First-principles data

DFT-r2SCAN predicts that interstitial C next to interstitial H in diamond cubic Si (Fd-3m) (charge -1, C1 symmetry, local vibrational mode: the 2nd highest of 6, a bend or wag of H across its bond to C) has an isotope shift of the harmonic wavenumber (¹³C in place of ¹²C at the defect's C) of -4.1 cm-1.

DFT-r2SCAN gives the C_{Si}–O_{i} pair in 4H-SiC (4H polytype, charge 0, C1 symmetry, local vibrational mode: the 2nd highest of 6) (remark: may lie within the host's longitudinal optical band) an isotope shift of the harmonic wavenumber (¹³C in place of ¹²C at the defect's C) of -18.5 cm-1 and an isotope shift of the harmonic wavenumber (¹³C in place of ¹²C at a C 1.41 Å from the defect's O) of -7.9 cm-1.

DFT-r2SCAN gives the Y_{Zr}–H_{i} pair in HfZrO4 (Pc) (polar orthorhombic phase, Hf and Zr in alternate (001) planes, charge -2, C1 symmetry, local vibrational mode: the 2nd highest of 3) an isotope shift of the harmonic wavenumber (D in place of the defect's H) of -338.1 cm-1 and a harmonic H/D wavenumber ratio (D in place of the defect's H) of 1.376.

DFT-r2SCAN gives the N_{O}–V_{O} pair in ZnO (charge -1, Cs symmetry, local vibrational mode: the 2nd highest of 3, mainly a stretch of Zn-N) (remark: its lab check passed, but had no case like this) an isotope shift of the harmonic wavenumber (¹⁵N in place of ¹⁴N at the defect's N) of -17.7 cm-1.

DFT-r2SCAN gives the H_{i}–O_{i} pair in monoclinic ZrO2 (P21/c) (charge +1, at a 3-fold site of O, C1 symmetry, local vibrational mode: the 2nd highest of 3, shared by the defect's O and H) (remark: its lab check passed, but had no case like this) an isotope shift of the harmonic wavenumber (D in place of the defect's H) of -0.9 cm-1, a harmonic H/D wavenumber ratio (D in place of the defect's H) of 1.001, an isotope shift of the harmonic wavenumber (¹⁸O in place of ¹⁶O at the defect's O) of -26.1 cm-1 and an isotope shift of the harmonic wavenumber (¹⁸O in place of ¹⁶O at an O 1.48 Å from the defect's O) of -25.8 cm-1.

DFT-r2SCAN predicts that the V_{Hf}–H_{i} pair in monoclinic HfO2 (P21/c) (charge -1, at a 3-fold site of O, C1 symmetry, local vibrational mode: the 3rd highest of 3, shared by the defect's O and H) (remark: its lab check passed, but had no case like this; the structure may be metastable in r2SCAN; the structure changed as it relaxed) has an isotope shift of the harmonic wavenumber (¹⁸O in place of ¹⁶O at the defect's O) of -19.3 cm-1 and an isotope shift of the harmonic wavenumber (¹⁸O in place of ¹⁶O at an O 1.47 Å from the defect's O) of -15.1 cm-1.

DFT-r2SCAN gives interstitial H in HfSiO4 (I41/amd) (charge +1, C1 symmetry, local vibrational mode: the 4th highest of 4, mostly of atoms other than the defect's H, in a phonon gap) (remark: its lab check passed, but had no case like this) an isotope shift of the harmonic wavenumber (D in place of the defect's H) of -9.8 cm-1, a harmonic H/D wavenumber ratio (D in place of the defect's H) of 1.013 and an isotope shift of the harmonic wavenumber (¹⁸O in place of ¹⁶O at an O 1.00 Å from the defect's H) of -25.1 cm-1.

DFT-r2SCAN gives interstitial H in diamond-cubic Ge (Fd-3m) (at the measured lattice, charge -1, C3v symmetry, local vibrational mode: the highest of 2, mainly a stretch of Ge-H) (remark: the cell may be too small) an isotope shift of the harmonic wavenumber (D in place of the defect's H) of -414.3 cm-1 and a harmonic H/D wavenumber ratio (D in place of the defect's H) of 1.409.

DFT-r2SCAN predicts that C on Al's site next to a vacancy of O in alpha-Al2O3 (R-3c) (charge +3, C1 symmetry, local vibrational mode: the 2nd highest of 3) (remark: its lab check passed, but had no case like this) has an isotope shift of the harmonic wavenumber (¹³C in place of ¹²C at the defect's C) of -41.5 cm-1.

DFT-r2SCAN predicts that the V_{Sn}–H_{i} pair in cassiterite (SnO2) (charge -3, C1 but nearly Cs symmetry, local vibrational mode: the 2nd highest of 3 found about its light atoms, a bend or wag of H across its bond to O) (remark: further local modes may be missing) has an isotope shift of the harmonic wavenumber (¹⁸O in place of ¹⁶O at an O 0.98 Å from the defect's H) of -6.3 cm-1.

DFT-r2SCAN gives the B_{Si}–P_{Si} pair in low quartz (SiO2) (charge 0, C1 symmetry, local vibrational mode: the highest of 6) (remark: its lab check passed, but had no case like this) an isotope shift of the harmonic wavenumber (¹⁰B in place of ¹¹B at the defect's B) of 34.7 cm-1 and an isotope shift of the harmonic wavenumber (¹⁸O in place of ¹⁶O at an O 1.37 Å from the defect's B) of -8.9 cm-1.

DFT-r2SCAN predicts that the C_{Si}–C_{Si} pair in β-Si3N4 (charge -4, C1 but nearly Cs symmetry, local vibrational mode: the 4th highest of 5 found about its light atoms, mostly of atoms other than the defect's C and C, in a phonon gap) (remark: its lab check passed, but had no case like this; the structure may be metastable in r2SCAN; further local modes may be missing) has an isotope shift of the harmonic wavenumber (¹³C in place of ¹²C at both of the defect's C) of -2.9 cm-1.